Computed values

[DFT-PBEsol] Ti₃B₂ (P4/mbm), (100) slab: electron work function = 3.6 eV
[r²SCAN+rVV10] La₈Ge₃SbTe₄ (R3̄m): modulus of rigidity = 34 GPa, Young's modulus (Y) = 86 GPa
[DFT-r2SCAN] Ga₂Ni₂Sr (Fddd): ρ = 6.13 g/cm³, decomposition energy ΔE_d (compound minus competing phases) = 30 meV per atom, atomization energy per atom = 3.77 eV per atom, density of states at the Fermi energy = 0.52 per eV per atom
[DFT-r2SCAN] AlPtZr₄ (I422): V/N = 20 Å³/atom